Calculated properties

Crystal; Case; Functional; Remark; ΔBE (Ta 4f, Fermi-referenced solid minus vacuum-referenced TaF5 gas) [eV]
(001)-oriented monoclinic HfO2 between (001)-oriented TaN electrodes; mean line of the regular Ta atoms inside the electrode in a stack; LAK ΔSCF on r²SCAN geometries; "one small model of the interface; the stack has a lower, rebuilt form"; -11.87